DFT results

r2SCAN meta-GGA gives Sr4SbTe2Cl (I4/mmm) a direction-averaged hole mass m_h (harmonic mean) of 0.493 m0.

r²SCAN+D3(BJ)-ATM+SOC gives the Bi_Sb defect in orthorhombic GaIn3As2Sb2 (Pmm2, No. 25) (1-in-8 replacement) (remark: doubtful: it includes the strain energy of another functional's geometry) a substitutional energy of 0.5 eV.